compound; symmetry; theory; remark; bulk over shear modulus; longitudinal sound speed [km/s]; transverse sound speed [km/s]; mean sound speed [km/s]; Debye temperature [K]; minimum lattice thermal conductivity [W/(m K)]
LaY2ScBi4; P2/m; r²SCAN+rVV10; metallic, and in good metals electrons carry most of the heat; 1.72; 3.63; 2.08; 2.31; 218; 0.44
Ca3Ni7Si2; R-3m; r2SCAN meta-GGA; metallic, and in good metals electrons carry most of the heat; 2.10; 5.63; 3.04; 3.39; 413; 1.1
Ca2Ni3PtSi4; P-4m2; r2SCAN meta-GGA; metallic, and in good metals electrons carry most of the heat; 2.19; 5.75; 3.06; 3.42; 410; 1.1
Ba2CdB6O12; R-3; r2SCAN meta-GGA; -; 2.38; 4.84; 2.51; 2.81; 364; 1.0
CaCuScTe2S; Cmcm; r2SCAN meta-GGA; -; 1.69; 4.39; 2.52; 2.80; 291; 0.64
Sc4PtAl; F-43m; r2SCAN meta-GGA; metallic, and in good metals electrons carry most of the heat; 2.39; 5.02; 2.60; 2.91; 313; 0.74
YTiZn2; P4/mmm; r2SCAN meta-GGA; metallic, and in good metals electrons carry most of the heat; 1.76; 4.97; 2.83; 3.14; 352; 0.84
Ta2Be17; R-3m; r2SCAN meta-GGA; metallic, and in good metals electrons carry most of the heat; 0.88; 8.52; 5.72; 6.25; 902; 2.6
Y4Ni4Ga; C2/m; r2SCAN meta-GGA; metallic, and in good metals electrons carry most of the heat; 3.97; 4.34; 1.88; 2.13; 237; 0.63
Ca6Sn2O; P-3m1; r2SCAN meta-GGA; -; 1.41; 4.83; 2.92; 3.22; 322; 0.67
Hf4Fe2Sn5; P2/m; r2SCAN meta-GGA; metallic, and in good metals electrons carry most of the heat; 2.19; 3.91; 2.08; 2.33; 254; 0.60
In2Ta2NbSe6; R32; r2SCAN meta-GGA; metallic, and in good metals electrons carry most of the heat; 1.17; 2.88; 1.82; 2.00; 205; 0.43